DFT results

| Formula | Symmetry | System | Theory | Remark | Result |
|---|---|---|---|---|---|
| Cs5HBr4 | I4/mmm | (100) surface, 10.1 Å film | HISS+SOC | - | electron affinity χ 1.13 eV |
| V6RuCo | Pm-3 | Ni(Co) defect, on 1 of 4 sublattice sites | MS-PBEl | doubtful: it includes the strain energy of another functional's geometry | substitution energy 0.05 eV |